Calculated properties

HSE predicts that Pca2₁ Hf0.75Zr0.25O2 with 6.25% La on cation sites, compensated by vacancies on 1.56% of O sites (zero external stress, random alloy modelled by one Hf23Zr7La2O63 SQS) (remark: not checked against measurements) has a lattice constant a of 5.284 Å, a lattice constant b of 5.067 Å and a lattice constant c of 5.112 Å.
r2SCAN ΔSCF on r2SCAN+rVV10 geometries predicts that a Ga atom (in C2H6Ga; bonded to 2 C, and to 4 Mo of the surface) of the adsorbed product of the step GaMe3 → GaMe2* + Me* on bare Mo(110) (coverage 0.89 per nm²) (remark: not checked against measurements; the product may have lower forms) has a core-level Ga 2p3/2 binding-energy shift (relative to Ga bonded to 3 C in gaseous GaMe3, after adding the adsorbate-free surface's work function) of -2.48 eV, an initial-state part of the Ga 2p3/2 shift (relative to Ga bonded to 3 C in gaseous GaMe3, after adding the adsorbate-free surface's work function) of 0.89 eV and a final-state (screening) part of the Ga 2p3/2 shift (relative to Ga bonded to 3 C in gaseous GaMe3, after adding the adsorbate-free surface's work function) of -3.37 eV.
r2SCAN+rVV10 predicts that Si2Cl6 on the bare copper (111) surface (1.14 intact molecules per nm²) (remark: at best metastable, as a reacted form is lower in r2SCAN+rVV10) has a net Bader charge on the adsorbate of -0.07 e and a work function change on adsorption of -0.59 eV.
r2SCAN on HSE06 geometries predicts that the (Mg_Hf–V_O) defect complex in monoclinic HfO2 [P21/c] (charge +1, spin 1/2, on the O site with 3 Hf at a mean 2.08 Å, about C1 symmetry, nucleus: O with 3 Hf at 2.04 to 2.17 Å, 2.58 Å from the atom with the most spin) (remark: this charge is never the stable one; the sign means little, as η is near 1) has a quadrupole coupling eQVzz/h of ¹⁷O of 1.45 MHz.
HSE gives Ta_W in WO3 [P21/c] (remark: this charge state isn't settled) a distance from the Ta atom to its nearest neighbour, O (charge +3) of 1.79 Å, a displacement of the Ta atom from the lattice site (charge +3) of 0.86 Å, a distance from the Ta atom to its nearest neighbour, O (charge +2) of 1.83 Å, a displacement of the Ta atom from the lattice site (charge +2) of 0.57 Å, a distance from the Ta atom to its nearest neighbour, O (charge -1) of 1.81 Å and a displacement of the Ta atom from the lattice site (charge -1) of 0.04 Å.
r²SCAN predicts that an O atom (bonded to 4 Hf at 2.12 to 2.33 Å; 2.5 Å from the defect's centre; 4.3 Å into the monoclinic HfO2(010) from the electrode's outer plane) at an O vacancy (2.0 Å into the monoclinic HfO2(010) from the electrode's outer plane) in a stack of TiN(001)/m-HfO2(010)/TiN(001) stack with 3.7 extra O atoms per nm² (remark: one small model of the interface; a lower structure may be missing) has a Bader charge of O (ground state) of -1.41 e and a gain of electrons on the atom with a core hole (in the bands within about 1 eV of the Fermi level) of 0.01.
HSE06 on r2SCAN geometries gives an O atom (bonded to 2 Ga and 2 Zn; 3.41 Å from the defect) at interstitial H (charge +1; as a hydroxyl; nearest metals Ga at 2.5 Å, Zn at 2.5 Å, Ga at 2.7 Å, Ga at 3.4 Å and In at 3.4 Å) in a-InGaZnO4 model prepared by cooling at 270 K/ps (remark: such values missed their lab check; a learned potential made the glass) a quadrupole coupling C_Q of ¹⁷O of -1.97 MHz.
HSE06-D3//r2SCAN+rVV10 gives amorphous SiO2 with 4.1 F per nm², with adsorbed MoCl5 (0.69 intact molecules per nm²) (remark: not checked against measurements; one small patch, and a learned potential made the glass; the surface is metastable, as it has a lower form) an adsorption energy (negative if bound) of -0.89 eV.
r²SCAN predicts that an extra Cu atom in OSG (SiCOH) in which one quarter of the bridges are CH2 (q = +2, EF = Eg/2 above the VBM, average of the lowest-energy sites of all cells) (remark: not checked against measurements; the glass is a bond-switching model; an electronic state is unsure) has a solution energy (against bulk Cu) of 6.05 eV and a solution energy (against a free Cu atom) of 2.15 eV.
r2SCAN-D4//ωB97X-D3(BJ) gives gaseous Rh(OH)2 (name: dihydroxorhodium) (remark: not checked against measurements) a vertical ionization energy of 9.00 eV, a vertical electron affinity of 1.77 eV, an adiabatic electron affinity of 1.95 eV and an anion vertical detachment energy of 2.09 eV.
ωB97M-V//ωB97X-D3(BJ) gives the gas-phase DEA reaction CClBr3 + e⁻ → CClBr2 + Br⁻ (remark: not checked against measurements) a thermochemical threshold energy at 0 K of -1.02 eV.
r2SCAN+rVV10 gives the removal of one surface atom as GeF4(g) on initially bare Si0.5Ge0.5(100), with buckled dimers (p(2×2)), after adsorbing 4.9 F per nm² (cell area 1.23 nm²) (remark: not checked against measurements; a rebuilt layer, which a real surface needn't reach; an upper bound; one random arrangement of the alloy) a removal energy (at the easiest site found, with any ligands taken from the surface) of 7.96 eV.
PBE0-D3(BJ)//ωB97X-D3(BJ) (ωB97X-V for some structures) gives the reactant complex of the gas-phase abstraction Ru(chd)(CO)3 + OH → Ru(cyclo[CH2CHCHCHCHCH])(CO)3 + H2O (doublet; chd: 1,3-cyclohexadiene) (remark: not checked against measurements) an enthalpy at 298 K relative to the separated reactants of -104.0 kJ/mol.
ωB97M-V//ωB97X-D3(BJ) predicts that the electron-induced loss of a singly charged oxygen cation from gas-phase TiOBr leaving neutral TiBr and 2 free electrons (remark: not checked against measurements) has a thermochemical threshold energy at 0 K of 20.70 eV.
RPBE on r2SCAN+rVV10 geometries predicts that one Ru atom on free-standing pristine monolayer h-BN, at 4% biaxial tension (remark: not checked against measurements) has a barrier to pass through the sheet from where it lands of 4.59 eV.
GGA-PBEsol predicts that the tetragonal (P42/nmc) phase of HfO2 doped with Nd on 12.5% of cation sites, with 3.12% of the O sites vacant for charge compensation (zero external stress, random alloy modelled by one Hf28Nd4O62 SQS) (remark: not checked against measurements; the tetragonal cell is distorted, and is tetragonal only on average; 4f levels left out) has a calculated band gap (counting any defect levels) of 4.12 eV.
ωB97M-V//r2SCAN+rVV10 gives the ligand transfer F* + Si(CH3)4 → CH3* + SiF(CH3)3, which hands CH3 to a top Al atom (originally bonded to 5 F) on α-AlF3, (11-20) surface (cell area 1.39 nm²) (remark: not checked against measurements) an adsorption energy before reaction (negative if bound) of -0.65 eV, a reaction energy (from the separated reactants to the separated products) of 0.14 eV, a reaction energy (from the separated reactants to the adsorbed products, before desorption) of -0.70 eV and a desorption energy of the gaseous product of 0.83 eV.
rev-vdW-DF2 predicts that the (0001) facet of Ti5Si3, Si/Ti-terminated, with adsorbed CH3CH(CH3)O (A = 1.44 nm²) (remark: not checked against measurements; the surface itself rearranges; a forced packing, past saturation; the program warned about an electronic state) has a mean formation energy per adsorbate (6.3 per nm², against CH4(g), H2O(g) and H2(g)) of 0.85 eV.
r2SCAN+rVV10 gives tetragonal (P42/nmc) HfO2 with Be on 3.12% of the cation sites and compensating vacancies on 1.56% of the O sites (clamped to the polar phase's (111) plane at +2% biaxial strain, in its own lowest orientation, one quasi-random Hf31BeO63 cell) (remark: the tetragonal cell is distorted, and is tetragonal only on average) a mean Born effective charge of Be of 2.02 e, a mean Born effective charge of Hf of 5.15 e and a mean Born effective charge of O of -2.57 e.
r²SCAN gives bulk InAs (F-43m) in which 3.12% of the indium sites are occupied by beryllium (impurity density 5.6×10²⁰ cm⁻³) (periodically repeated neutral impurities, r2SCAN+rVV10 lattice of the pure host) (remark: not checked against measurements) a mean linear lattice strain if the cell were freed of -0.496 %, a linear lattice strain per dopant density of -8.93 Å³ and a calculated change in the band gap from the dopants' lattice strain alone of 0.082 eV.
r2SCAN ΔSCF on r2SCAN+rVV10 geometries predicts that a surface Ti atom (bonded to 5 N, and to F of the adsorbate; 0.1 Å above the adsorbate-free surface's top heavy atom) beside reacted hexafluorobutadiene (split into C4F5 (on Ti) and F (on Ti)) on pristine TiN(100) (coverage = 0.86/nm2) (remark: its lab check passed, but had no case like this; its calibration, in a metal, may not carry over; other products may be lower) has a core-level Ti 2p3/2 binding energy (from the Fermi level, calibrated to one measured line) of 455.65 eV.
r2SCAN-D4/SMD//B3LYP-D4 predicts that the aqueous cleavage of the Si-Si bond of SiH(OH)-SiH2 in the ring SiH(OH)(SiH2)3 (a cluster model of amorphous silicon) by OH⁻ (3 further explicit waters, etchant at 1 mol/L, an alternative to the lowest path found, direct path with no adduct) (remark: this method missed its lab check) has a Gibbs energy barrier at 25 °C (largest rise from the reactants or any minimum reached first) of 58.1 kJ/mol.
r2SCAN + T-matrix and Boltzmann transport predicts that B on Ga's site in β-Ga2O3 [C2/m] (tetrahedral Ga site, neutral, B relaxed off the site, 1e20 defects/cm³) (remark: this method missed its lab check) has a mean phonon-defect scattering rate (1.5 THz) of 1.6 ns⁻¹, a mean phonon-defect scattering rate (2 THz) of 5.0 ns⁻¹, a mean phonon-defect scattering rate (3 THz) of 21 ns⁻¹, a mean phonon-defect scattering rate (4 THz) of 53 ns⁻¹ and a mean phonon-defect scattering rate (6 THz) of 87 ns⁻¹.
r²SCAN predicts that scandium on the tungsten sublattice at the γus configuration for (112) slip by 1/2[11-1] in W [Im-3m] (remark: not checked against measurements) has a segregation energy (on the site nearest the fault plane, negative if bound) of -0.341 eV.